First-principles data

Crystal & Symmetry & Theory & Density of states within about 0.2 eV of the Fermi level [states/eV per atom] & Spin polarisation near the Fermi level [%] & Largest spin moment on one atom [μB] \\
\hline
tetragonal Fe2Ni3Cu & P4/mmm, no. 123 & LDA & 0.782 & -32.16 & 2.407 \\